DFT-HSE06 predicts that Ra<sub>2</sub>MnZn<sub>2</sub>As<sub>2</sub>O<sub>2</sub> (space group #139) has a calculated band gap of 0.00 eV.
DFT-HSE06 predicts that C<sub>6</sub>H<sub>4</sub>N<sub>2</sub>O<sub>4</sub> (space group #14) has a calculated band gap of 3.49 eV.
r2SCAN+rVV10 gives AuSn2Sb2 (space group Pbam) a calculated band gap of 0.00 eV.
r2SCAN+U+rVV10 predicts that Na<sub>3</sub>Li<sub>3</sub>CoBr<sub>8</sub> (space group #166) has a calculated band gap of 2.96 eV.
DFT-HSE06 gives Sc<sub>2</sub>InTe<sub>4</sub> (space group #63) a calculated band gap of 0.00 eV.
DFT-r2SCAN predicts that YRh2Ga5 (space group Immm) has a calculated band gap of 0.00 eV.
DFT-HSE06 gives Nd<sub>3</sub>Os<sub>2</sub>O<sub>10</sub> (space group #12) (remark: 4f levels left out) a calculated band gap of 0.00 eV.
DFT-HSE06 predicts that KCuCl<sub>2</sub>F (space group #140) has a calculated band gap of 3.25 eV.
DFT-r2SCAN gives Bi5Rh2O12 (space group C2/m) a calculated band gap of 0.00 eV.
DFT-HSE06 gives KUCl<sub>4</sub> (space group #15) a calculated band gap of 0.85 eV.
DFT-HSE06 predicts that La<sub>3</sub>AsTe<sub>2</sub> (space group #12) has a calculated band gap of 0.00 eV.
DFT-HSE06 predicts that RaZr(AsO<sub>4</sub>)<sub>2</sub> (space group #12) has a calculated band gap of 5.84 eV.
r2SCAN+rVV10 predicts that Cs<sub>2</sub>TlGeCl<sub>5</sub> (space group #36) has a calculated band gap of 2.69 eV.
DFT-HSE06 predicts that Cs5SbO4F2 (space group Amm2) has a calculated band gap of 4.68 eV.
DFT-HSE06 predicts that KCuNiSe<sub>3</sub> (space group #11) has a calculated band gap of 0.00 eV.
r2SCAN+U gives CuNiGe<sub>2</sub>O<sub>6</sub> (space group #15) a calculated band gap of 1.15 eV.
DFT-HSE06 gives RbK2TiBr6 (space group No. 1) a calculated band gap of 2.72 eV.
DFT-HSE06 predicts that MnFe<sub>2</sub>Co<sub>3</sub> (space group #123) has a calculated band gap of 0.00 eV.
DFT-HSE06 gives Pd<sub>4</sub>Au<sub>3</sub>Al (space group #139) a calculated band gap of 0.00 eV.
DFT-HSE06 predicts that CsCl-type CsF (space group Pm-3m) has a calculated band gap of 7.99 eV. Measurements on CsF (rock salt, Fm-3m) find a band gap of 9.8 eV (mostly low-temperature values).
DFT-HSE06 predicts that RbTa<sub>3</sub>O<sub>6</sub>(TeO<sub>3</sub>)<sub>2</sub> (space group #57) has a calculated band gap of 4.36 eV.
DFT-HSE06 gives Nb<sub>3</sub>V(PO<sub>4</sub>)<sub>6</sub> (space group #1) a calculated band gap of 2.70 eV.
DFT-HSE06 gives Na<sub>4</sub>Ce<sub>3</sub>PuS<sub>8</sub> (space group #166) a calculated band gap of 2.78 eV.
DFT-HSE06 gives Cs2Cu3ZrF12 (space group P21/m) a calculated band gap of 4.14 eV.
DFT-HSE06 gives Ca<sub>3</sub>Y<sub>3</sub>ScSe<sub>8</sub> (space group #166) a calculated band gap of 0.00 eV.
DFT-HSE06 predicts that RbNaSn2Br6 (space group R3) has a calculated band gap of 2.29 eV.
DFT-HSE06 gives RuSb<sub>2</sub>O<sub>6</sub> (space group #136) a calculated band gap of 0.00 eV.
DFT-HSE06 gives Na3TlY2O6 (space group C2/m) a calculated band gap of 3.37 eV.
DFT-HSE06 gives Na2Sr2USe6 (space group No. 12) a calculated band gap of 1.92 eV.
DFT-r2SCAN predicts that Zr<sub>6</sub>CuAl<sub>2</sub> (space group #189) has a calculated band gap of 0.00 eV.
DFT-HSE06 predicts that Sr5P9 (space group Fdd2) has a calculated band gap of 0.00 eV.
DFT-r2SCAN predicts that KIn<sub>4</sub>S<sub>5</sub>Cl (space group #11) has a calculated band gap of 2.03 eV.